Simulation summary

uncovered Ru(0001) compared with a SiOCH surrogate, methylated amorphous SiO2 carrying 2.8 Si-bound CH3 and 1.4 OH per nm², initial uptake of bis(ethylcyclopentadienyl)ruthenium after the inhibitor acetic acid (100 Pa; a layer with a one-molecule gap in each cell wherever it stays, which leaves SiOCH with none), partial pressure of the precursor: 10 Pa / transition-state theory on optB88-vdW//r2SCAN+rVV10 (no better than guessing on published processes) (remark: r2SCAN+rVV10 missed its lab check on sticking probabilities; first steps on ideal surfaces, not a film's selectivity; one patch of a glass that a learned potential made; the limits are for a further step that takes 1 s or no time; the slab may have a lower form; this approach missed its lab check on selectivity; uptake on Ru(0001) is rough; uptake on SiOCH may be too high) / lower limit of log10 of the uptake rate on Ru(0001) over that on SiOCH (150 °C) 5.2 / upper limit of log10 of the uptake rate on Ru(0001) over that on SiOCH (150 °C) 8.9